Simulation summary

2H-AlN, aluminum antisite on the nitrogen site (AlN), net spin 0 μB at charge +4 and 1 μB at charge +3 / DD-r²SCAN (remark: the same atoms are lower as another defect; one charge is never the lowest (negative U); an unsure charge correction; one vibration describes it poorly; such barriers missed their lab check, and real ones can be far lower) / nonradiative electron capture barrier in the Marcus approximation, charge state +4 before capture 0.95 eV / classical hole trapping barrier from configuration-coordinate potential energy curves, defect charge +3 before capture 1.26 eV / Marcus hole-capture barrier, q = +3 0.49 eV
SnO<sub>2</sub> (#136), (110) cleavage, rutile-type structure, cut between atomic planes 0.75 Å apart, with O outermost on both sides / r²SCAN+rVV10 on r²SCAN geometries (remark: not checked against measurements) / relaxed cleavage energy (sum over both faces, 1×1 cell) 3.11 J/m2 / unrelaxed work of separation (both surfaces combined) 3.86 J/m2 / ideal cleavage strength (rigid separation, estimated at the opening where the r2SCAN stress peaks) 28.8 GPa
O vacancy with added H and OH near the interface of SiO2 on the polar faces of 4H-SiC, 0.9 Å into the amorphous SiO2 from interface 1, the Si face, (0001), of 4H-SiC against SiO2 / HSE06 (remark: one site in one model) / total spin magnetization in charge state -2 0.00 μB
H-passivated Ge(001)-(2×1), reaction GeCl2(g) + H* → GeHCl2* (insertion in a surface bond) at a surface Ge atom, 2.56 nm² cell / rev-vdW-DF2//r²SCAN+rVV10 (remark: not checked against measurements) / adsorption energy prior to reaction, negative for binding -0.64 eV / product energy referenced to the separated reactants -0.84 eV
Co(CH<sub>3</sub>N(CH<sub>3</sub>)CH<sub>2</sub>CHN(CH<sub>3</sub>)CH<sub>3</sub>)Cl<sub>2</sub> on Co(0001) / rev-vdW-DF2 (remark: some starts fell apart, so it may be short-lived) / adsorbate net charge from Bader charge analysis -0.68 e / work function change upon adsorption at one adsorbate per 1.33 nm² -1.32 eV / highest harmonic vibrational frequency of the adsorbate 3088 cm^-1
gas-phase dissociative ionization e⁻ + Ti(NHMe)(NMe2)3 → Ti(NHMe)(NMe2)2 + NMe2⁺ (rearranged) + 2 e⁻ / r²SCAN-D4//ωB97X-D3(BJ) (remark: not checked against measurements) / 0 K thermochemical threshold energy 9.29 eV
hydroxylated wurtzite ZnO(0001), with 5.6 bridging OH per nm², surface O atom (bonded to H and Zn, and to Sn of the adsorbate; 0.7 Å above the adsorbate-free surface's top heavy atom) beside the adsorbed product of the step O-H* + SnI4 → O-SnI3* + HI, coverage 0.92 per nm² / r²SCAN on r²SCAN+rVV10 geometries (remark: the slab has an unscreened polarization field; the product may have lower forms) / initial-state Bader charge of O (no core hole) -1.25 e / Bader atomic charge q(O) in the core-hole final state, hole charge counted -0.86 e
Ni at the Σ11 (332)[1-10] symmetric tilt grain boundary in fcc Cu, one solute atom per 1.20 nm² / r2SCAN (remark: only its sign was checked against measurements) / change in Griffith work of interfacial separation per solute atom (Rice-Wang, negative if embrittling), solute at the energetically preferred site on either fracture surface 0.01 eV / change in work of separation per area, solute in the most favourable surface site on either side of the fracture 0.00 J/m2
amorphous indium zinc oxide with an atomic In:Zn ratio of 1:1, Zn atom (bonded to 4 O; 3.02 Å from the defect) at an O vacancy holding one H (charge -1; as H on metal; the missing O was bonded to 1 In and 2 Zn; nearest metals Zn at 1.7 Å, Zn at 1.9 Å, In at 2.1 Å, Zn at 3.3 Å and Zn at 3.5 Å) / LAK on r²SCAN geometries (remark: such values missed their lab check; a learned potential made the glass; it may ionize in a larger cell; metals trap two of the electrons, and in HSE06 such forms are almost never as stable as charge +1) / C_Q(⁶⁷Zn) 26.4 MHz
bare Ta(110) surface, surface Ta atom (bonded to H and 10 Ta, and to C and Si of the adsorbate; 0.2 Å above the adsorbate-free surface's top heavy atom) beside reacted SiHMe3 (split into C3H9Si (on Ta) and H (on Ta)), coverage 0.81 per nm² / PBEsol ΔSCF on r²SCAN+rVV10 geometries (remark: its lab check passed, but had no case like this; other products may be lower) / Ta 4f7/2 binding energy (referenced to the Fermi level, calibrated to one measured line) 22.08 eV / binding energy offset of the tantalum 4f7/2 photoemission peak from the substrate's own peak 0.52 eV
clean Si(001)-(2×1) surface, band of the wag of SiH2 bonded to C and Si (mixed with the rock of CH3 bonded to Si; Si-C stretch of CH3 bonded to Si; one mode per cell) at the reacting site after the step SiH3CH3(g) → SiH2CH3* + H* (at the two atoms of one dimer (bare Si and bare Si)), 2.4 nm² cell / r²SCAN+rVV10 (remark: the product may have lower forms) / weight of the assigned motion in the band 41 %
amorphous In-Zn oxide (In:Zn = 5:1), In atom (with a share of the trapped electrons; neighbours O at 2.06, 2.08, 2.19 and 2.52 Å; nearest metal In at 2.77 Å; 2.0 Å from the defect) at an O vacancy holding one H (charge -1; as H on metal; the missing O was bonded to 4 In; nearest metals In at 1.9 Å, In at 2.0 Å, In at 2.3 Å, In at 2.9 Å and Zn at 3.7 Å) / HSE06 ΔSCF on r²SCAN geometries (remark: not checked against measurements; a learned potential made the glass; it may ionize in a larger cell; metals trap two of the electrons, and in HSE06 such forms are almost never as stable as charge +1; without the cell's charged background, about 0.2 eV higher per unit of positive charge) / ΔBE(In 3d) relative to the In mean in the defect-free film -0.77 eV
HCHO(ads) → CH<sub>2</sub>(ads) + O(ads) on Rh(111) with 1.3 nm⁻² of preadsorbed hexafluoroacetylacetonate, 1.57 nm² cell, hfac: hexafluoroacetylacetonate / RPBE//rev-vdW-DF2 (remark: the clean surface's cell may differ in width) / transition-state destabilization relative to the clean surface, both energies referenced to the gas (positive = less stable) -0.01 eV
the reaction Hf(NH2)Br3* → Hf(NH)Br3* + H* on Hf/N-terminated HfN(100) / harmonic transition-state theory on r²SCAN+rVV10//rev-vdW-DF2 (remark: the same calculation in rev-vdW-DF2 missed its lab check on barriers) / log10 of the rate constant of the forward reaction in s⁻¹ at 200 °C -0.1 / log10 of the rate constant of the forward reaction in s⁻¹ at 300 °C 2.2 / log10 of the rate constant of the forward reaction in s⁻¹ at 400 °C 3.9 / base-10 logarithm of the per-site reverse rate constant in s⁻¹ at 300 °C and unit coverages -3.9
H migration toward the Al/Ru-terminated (110) face of RuAl from just beneath it, 1.3 H atoms/nm², from its most stable site up to 2.15 Å deep to that on the surface, no tunneling / RPBE + harmonic transition-state theory on rescaled rev-vdW-DF2 geometries and vibrations (remark: not checked against measurements; almost no barrier, so only a formal rate) / log₁₀ rate constant (s⁻¹) at 200 °C 13.0 / log₁₀ rate constant (s⁻¹) at 300 °C 13.1 / log₁₀ rate constant (s⁻¹) at 400 °C 13.1
IrAl (#221), rhenium diffusing by the vacancy mechanism, on Ir's site, paired with a vacancy of Ir / RPBE on r²SCAN geometries (remark: the same calculation in r2SCAN missed its lab check; may not be converged with the cell's size; an upper bound) / extrinsic diffusion activation energy (fixed vacancy concentration) 5.32 eV